Computed values

(010) YZr2Ga surface (Cmcm), film 10.3 angstroms in thickness
functional: hybrid DFT (HSE06)
N(E) within ~0.2 eV of E_F: 0.897 states/eV per atom

(11-20) Ti2GaN surface (R3m), film 4.4 angstroms in thickness
functional: DFT (r2SCAN)
surface energy σ: 2.18 J/m2

Y3AuAl3Ge2 (P-62m)
functional: DFT (PBEsol)
lowest ω_opt(Γ) (< 0 if imaginary): 71.60 1/cm

NiSn4 (P4/nbm)
functional: MACE-MPA-0 (machine-learned potential)
heat of formation: -0.10 eV per atom

SrCaHgP2 (Cmc21), (110) surface, 12.3 Å film
functional: DFT (r2SCAN)
computed bandgap: 1.03 eV

Sc2MnMoO6 (R3)
functional: DFT (r2SCAN)
heat of formation: -2.90 eV per atom

SiBiTe3, Ge substituting for Bi in a sheet, 1 in 6
functional: DFT (r2SCAN)
vacuum work function: 5.29 eV

WMnFeAl (F-43m), (110) surface, 4.1 Å film
functional: SOGGA
vacuum work function: 4.82 eV

AgCd2GaSe4 (I-42m), (100) surface, 6.0 Å film
functional: HISS
conduction band minimum below the vacuum level: 4.22 eV

Cu2CdSiS4 (Pmn21), I-for-S substitution (site 1 of 3), site fraction 1/16
functional: DFT (r2SCAN)
cell length a: 7.805 Å
b: 6.523 Å
lattice constant c: 6.254 Å
⟨d⟩ from the doped site to its 4 NNs: 2.847 Å
per-atom volume change ΔV/V_0: 4.127 %

(110) HfZrCSi surface (P4/mmm), film 5.0 angstroms in thickness
functional: MS-B86bl
remark: doubtful
vacuum work function: 4.60 eV

cubic perovskite LiEuH3, Cu-for-Li substitution, site fraction 1/7
functional: hybrid DFT (HSE06)
N(E) within ~0.4 eV of E_F: 0.003 states/eV per atom
M_tot per cell: 49 Bohr magnetons
highest spin moment of any atom: 6.867 Bohr magnetons

CoPd, (10-10) film, about 9 Å thick ({211} on the underlying cubic axes), with Pt for the outermost Pd
functional: DFT (PBEsol)
vacuum work function: 5.12 eV

Ag2CdSiSeTe3 (Cm), neutral Si-site vacancy, 32-atom supercell, referenced to the pure elements
functional: MACE-MPA-0 (machine-learned potential)
defect formation energy: 2.04 eV

TaPd (P4/nmm)
functional: DFT (r2SCAN)
cell length a: 3.291 Å
lattice constant c: 6.076 Å
ρ: 14.50 g/cc
mean NN distance: 2.698 Å
mean separation ⟨d⟩ between tantalum and its 14 closest neighbors: 2.978 Å

CoNi5Al9 (R3)
functional: PET-OMat-S (machine-learned potential)
K_0: 133 GPa

KPbF2Br (Cmcm), (110) surface, 10.8 Å film
functional: optB86b-vdW
conduction band minimum below the vacuum level: 1.76 eV

MgPd2Ga (P4/mmm), Zn substituting for Ga, 1 in 8
functional: hybrid DFT (HSE06)
N(E) within ~0.4 eV of E_F: 0.311 states/eV per atom

Fe2PdAl2B2 (Cmmm)
functional: PET-OMat-S (machine-learned potential)
volume: 10.6 Å^3/atom

ordered Sn0.125Ge0.875 (R3), In-for-Ge substitution (site 1 of 3), site fraction 1/28
functional: SevenNet-0 (machine-learned potential)
substitution energy E_sub: 0.32 eV

ordered Mg0.5Hg0.5S (Cm), Cu-for-Mg substitution (site 2 of 2), site fraction 1/8
functional: GAM
remark: doubtful: it includes the strain energy of another functional's geometry
substitution energy E_sub: 2.81 eV

ordered Sc0.5In0.25Al0.25N (P4/mmm)
functional: DFT (PBEsol)
K_0: 201 GPa

UNi4Sn (F-43m), Pb substituting for Sn, 1 in 4
functional: DFT (PBEsol)
remark: doubtful
N(E) within ~0.4 eV of E_F: 1.492 states/eV per atom
M_tot per cell: 3.718 Bohr magnetons

TaW3Mo8 (Immm), (001) surface, 14.2 Å film
functional: DFT (r2SCAN)
N(E) within ~0.2 eV of E_F: 0.692 states/eV per atom